Compound & Space group & Case & Theory & Result \\
\hline
intermetallic Sc₆Ru₅Zn & Immm & - & DFT (r2SCAN) & mean atomic volume 16.6 Å³ per atom \\
Ba3Zn2Ga & C2/c & - & DFT (PBEsol) & shear elastic modulus 13 GPa; Young's modulus of elasticity 33 GPa \\
intermetallic TaW₈ & I4/mmm & - & DFT (r2SCAN) & net magnetization 0.00 μ_B/atom \\
Cu18Sc17TiO36 & P-3m1 & (10-10) surface & DFT (r2SCAN) & ionisation energy 3.47 eV \\